When aluminum-doped Hf0.5Zr0.5O2 in the polar Pca2_1 phase, Al on 6.25% of cation sites with compensating V_O on 1.56% of O sites ((111)-oriented film, ε = 0% (biaxial), one Hf15Zr15Al2O63 special quasirandom structure, monodomain, x1 along the long cell axis, x3 along P referenced to fluorite) is calculated with PBEsol (remark: not checked against measurements), the elastic constant C11 is 315 GPa, the elastic constant C22 is 375 GPa, the elastic constant C33 is 379 GPa, the elastic constant C23 is 128 GPa, the elastic constant C13 is 97 GPa and the elastic constant C12 is 126 GPa. When MoO2Cl2 adsorbate on a bare β-Ga2O3(010) slab (adsorbed without dissociation, 0.73/nm²) is calculated with r2SCAN+rVV10 (remark: not checked against measurements; the surface is metastable, as it has a lower form; at best metastable, as a reacted form is lower in r2SCAN+rVV10), the ΔE_ads (negative means binding) is -3.33 eV. When the dissociation of MoO2ClBr into MoO2Br and Cl in the gas phase is calculated with r2SCAN-D4//ωB97X-D3(BJ) (remark: not checked against measurements), the 0 K bond dissociation energy is 4.39 eV. When vacancy-assisted Co migration in tungsten carbide (space group P-6m2, hexagonal) (W sublattice, paired with V_W, rich limits at the elemental references or the onset of spontaneous vacancy formation, other compounds not considered) is calculated with RPBE on r2SCAN geometries (remark: the same calculation in r2SCAN missed its lab check; diffusion in real samples may be far faster), the diffusion activation energy at the equilibrium vacancy concentration under W-rich conditions is 9.10 eV and the diffusion activation energy at the equilibrium vacancy concentration under C-rich conditions is 8.69 eV. We ran r2SCAN ΔSCF on r2SCAN+rVV10 geometries on an N atom (in a molecule with no bond to the surface; bonded to H, N and C) of intact adsorbed benzotriazole on amorphous SiO2 with 4.1 OH groups/nm² (adsorbate coverage of 0.69 per nm²) (remark: its lab check passed, but had no case like this; one small patch, and a learned potential made the glass; the surface is metastable, as it has a lower form) and found that its N 1s XPS binding energy referred to the vacuum level of the surface before adsorption and calibrated to a single measured peak is 407.00 eV. We ran DD-r2SCAN on a vacancy of In next to interstitial H in InGaZnO4 (space group P2/m) (with its cations ordered, in its lowest form at each charge) (remark: not checked against measurements) and found that its charge-state transition level (1-/2-) referenced to the VBM is 1.92 eV, its pressure coefficient of the (-1/-2) charge transition level with respect to the valence band edge is -6 meV/GPa and its pressure coefficient of the (-1/-2) transition level relative to the conduction band, as depth below the CBM is 29 meV/GPa. When the gas-phase oxidative addition of Si2H6 to Ru(CO)4 to form Ru(SiH3)2(CO)4 is calculated with CCSD(T)//ωB97X-D3(BJ) (remark: the same calculation in ωB97M-V missed its lab check on transition metals' reaction enthalpies), the molar reaction enthalpy ΔrH at T = 298 K is -186.7 kJ mol⁻¹. When the band of the umbrella of SiH3 bonded to Si (mixed with the umbrella of SiH3 bonded to Ge; one mode per cell) at the reacting site after the step Si2H6(g) → SiH3* + SiH3* (at the two atoms of one dimer (bare Si and bare Ge)) on otherwise H-covered Si(001)-2×1 (2.4 nm² cell) is calculated with PBEsol (remark: not checked against measurements; the product may have lower forms), the IR intensity per cell from the dynamic dipole normal to the surface is 160 km/mol. We ran r2SCAN on a P substitutional (P_{Ge}) in germanium-I (in the q = +1 charge state) and found that its P displacement from the ideal lattice site is 0.00 Å. When an oxygen divacancy (V_{O}–V_{O}) in monoclinic hafnium dioxide (charge -3, spin 1/2, on the O site with 4 Hf at a mean 2.20 Å and the O site with 4 Hf at a mean 2.20 Å, about Ci symmetry, nucleus: Hf with 6 O at 2.07 to 2.28 Å, with the most spin, mean of 2 alike) is calculated with HSE06 (remark: hardly checked against measurements for such a metal; the orbital term is left out, and may be large; the isotropic part lacks core polarization), the principal component of A(¹⁷⁷Hf) with the smallest absolute value is -6.61 MHz, the principal component of A(¹⁷⁷Hf) with the second-largest magnitude is -9.38 MHz and the largest-magnitude principal value of the ¹⁷⁷Hf hyperfine tensor is -18.9 MHz. We ran r2SCAN+rVV10 on anatase TiO2 (101) (bulk I41/amd, free-standing slab, 4 cation layers) (bare slab subjected to a biaxial strain of -2%) (remark: not checked against measurements) and found that its cation-plane spacing d(1–2), numbered from the outermost plane, mean of top and bottom is 3.576 Å and its cation-plane spacing d(2–3), numbered from the outermost plane, mean of top and bottom is 3.554 Å. When the EDA-assisted Si–Si hydrolysis step in aqueous silicon etching (cluster model SiH2(SiH3)-SiH3) (microsolvated by 3 extra waters, 1 mol/L etchant, associative route) is calculated with LC-ωPBE-D3(BJ)/SMD//B3LYP-D4 (remark: this method missed its lab check), the fourth transition-state free energy with respect to infinitely separated reactants (hydrogen transfer, 25 °C) is 75.6 kJ mol⁻¹ and the relative free energy of the product complex (PC) at 25 °C, with the sum of the isolated reactants set to zero is -34.0 kJ mol⁻¹. We ran r2SCAN on wurtzite ZnO doped with 66.7% Mg on the cation sites (film orientation (0001), +1% biaxial strain, Mg32Zn16O48 simulation cell, one quasi-random structure) (remark: not checked against measurements) and found that its ε⊥^S (static, E ⊥ c) is 6.31 and its static dielectric constant along c at fixed strain is 7.77. When a single gas-phase pair of neutral F and Hf atoms (lowest electronic state obtained, classical binary collision, repulsive part of the potential only, fluorine on hafnium at rest, incident energy in the lab frame) is calculated with scalar-relativistic r2SCAN (remark: not checked against measurements), the nuclear stopping cross-section Sn(E) at E = 111 eV is 55.5 eV Å², the nuclear stopping cross-section Sn(E) at E = 332 eV is 104 eV Å², the nuclear stopping cross-section Sn(E) at E = 1106 eV is 184 eV Å² and the nuclear stopping cross-section Sn(E) at E = 3319 eV is 272 eV Å². We ran RPBE on r2SCAN+rVV10 geometries on single rhodium adatom on suspended monolayer TiS2 (1T polytype) without defects (remark: the same calculation in r2SCAN+rVV10 missed its lab check) and found that its binding energy at the global-minimum site with respect to the free atom, positive if bound is 4.10 eV and its ETS (through-sheet penetration, free atom = 0) is -2.42 eV. We ran RPBE on rescaled r2SCAN geometries on an isolated [110] wire in vacuum, 1.09 nm in diameter, of niobium metal (space group Im-3m, cubic) (24 atoms per unit cell) (remark: functionals differ widely on its moments) and found that its maximum atomic magnetic moment is 0.00 Bohr magnetons. When the gas-phase dissociative ionization e⁻ + SiEt(OMe) → SiEt + OCH3⁺ (rearranged) + 2 e⁻ is calculated with ωB97M-V//ωB97X-D3(BJ) (remark: not checked against measurements), the thermochemical threshold at 0 K is 11.89 eV. When the reaction O-H* + MoO2Cl2 → O-MoO2Cl* + HCl at a full inhibitor layer of benzotriazole (bound by benzotriazole + OH* → C6H4N3* + H2O; 3.6 per nm²) on amorphous Al2O3 with 7.2 OH per nm² (1.11 nm² cell) is calculated with optB88-vdW//r2SCAN+rVV10 (remark: not checked against measurements; one patch of a glass that a learned potential made; the slab has a lower form), the transition-state energy relative to the separated reactants is 0.91 eV, the energy barrier with respect to the adsorbed state is 1.51 eV, the ΔE_rxn (separated reactants → adsorbed products) is 0.38 eV and the reaction energy including product desorption, relative to the separated reactants is 0.93 eV. When an intermediate of the gas-phase silylation Mo(CH2CHCH2)Cp(CO)2 + Si2H6 → Mo(SiH3)Cp(CO)2 + SiH3CH2CHCH2 (singlet, whose only reacting bonds are the old Mo-C and the new Mo-Si, off the path) is calculated with ωB97X-D3(BJ), the molar entropy at 298 K and 1 bar referenced to the isolated reactants is -176.1 J/(mol K), the length of the additional Mo-Si bond between the two reactants is 2.58 Å, the Mo-Si MBO (additional reactant–reactant bond) is 0.73, the length of the additional C-Si bond between the two reactants is 2.95 Å, the C-Si MBO (additional reactant–reactant bond) is 0.13 and the net charge of the first reactant fragment from Hirshfeld population analysis is 0.23 e. When a Si atom (bonded to 3 Si at 2.35 to 2.41 Å; 2.1 Å from the defect's centre; 3.0 Å into the Si from the interface) at a Si vacancy (charge -1; spin moment 1 μB; 4.8 Å into the Si from the interface) in a stack of SiO2 on Si(110) is calculated with HSE06 ΔSCF (remark: atoms' shifts narrowly missed their lab check; one small model of the interface; the mean of any spin-split line; includes a move of the unpaired electrons, which photoemission may not show; the frozen core made Si's shifts 12% too large in test molecules), the defect-induced shift in the Si 2p binding energy of the same atom is -1.07 eV. When tetragonal (P42/nmc) ZrO2 with Mo on 6.25% of the cation sites and compensating vacancies on 3.12% of the cation sites (stress-free, one quasi-random Zr29Mo2O64 cell) is calculated with r2SCAN+rVV10 (remark: this method missed its lab check; the tetragonal cell is distorted, and is tetragonal only on average), the tr(ε^S)/3 (static, relative) is 39.6, the lowest principal static κ at fixed strain is 23.1, the intermediate principal value of the clamped static dielectric tensor is 46.2 and the ε_max^S (static, largest principal value) is 49.5. We ran HSE06 on r2SCAN geometries on heavily gallium-doped SiGe (F-43m, 1.5×10²¹ dopant atoms/cm³ on 6.25% of the silicon sites) (ordered alloy, neutral dopants in a periodic supercell, undoped r2SCAN lattice parameters, without SOC) (remark: this method missed its lab check) and found that its m*_opt (holes) is 0.343 m_e and its Drude plasma frequency is 2.43 eV. We ran CCSD(T)//ωB97X-D3(BJ) on the dissociation of BH2(OH2) into BH(OH2) and H in the gas phase (remark: not checked against measurements; a structure keeps a stray imaginary mode; the neutral has a lower form) and found that its 0 K bond dissociation energy is 3.72 eV. We ran r2SCAN on a Ga atom (bonded to 4 O at 1.82 to 1.93 Å) in amorphous In-Ga-Zn-O (In:Ga:Zn = 1:3:2) (defect-free, melt-quenched sample 4) (remark: such values missed their lab check; a learned potential made the glass) and found that its nuclear quadrupole coupling constant C_Q of ⁷¹Ga is 20.0 MHz and its ηQ is 0.40.